Computed values

When the (10-10) 2H-silicon carbide surface (H-passivated thin film, t = 13.3 Å) is calculated with HSE06@PBE, the calculated band-gap energy is 3.55 eV. As measured, bulk SiC (2H, P63mc) has a band gap of 3.3 eV.
We ran RPBE on SnGeBi2Sb2Te8 (space group No. 3) (remark: doubtful: the gap is so narrow that the bands may be crossed or inverted) and found that its calculated band-gap energy is 0.03 eV.